With DFT (PBEsol), we obtain for the Cs$_5$CuSb$_2$ (11$\bar{2}$0) surface [R$\bar{3}$m, no. 166] (12.7 Å film) a VBM depth below vacuum of 2.1 eV.
Calculations on the CoNi$_3$ (100) surface [Imm2, no. 44] (7.3 Å film) with HSE06 hybrid DFT (remark: doubtful: the run may have ended in a false, metastable or unconverged electronic or spin state) yield a magnetic moment per atom of 1.2 μB/atom.
Calculations on Hf$_5$MnRh$_4$ [P4/mmm, no. 123] with DFT (PBEsol) yield a lattice parameter a of 3.184 Å, a lattice constant c of 16.28 Å, a crystallographic density D$_x$ of 13.68 g cm⁻³, a mean nearest-neighbour distance of 2.760 Å and a closest atom–atom distance of 2.711 Å.
With r2SCAN+SOC, we obtain for Pt$_5$Cu$_2$Ga [Pbam, no. 55] a calculated band gap of 0.0 eV.